Computed values

crystal  case  theory  remark  shortest Er–O bond length, q = +1 [Å]  Er off-site displacement, q = +1 [Å]  shortest Er–O bond length, q = 0 [Å]  Er off-site displacement, q = 0 [Å]
YAG (Y3Al5O12)  Er(Al), lattice site of multiplicity 16 and Wyckoff letter a, bonded to 6 O, bond lengths averaging 1.92 Å  HSE06  this charge state isn't settled  2.17  0.06  2.18  0.00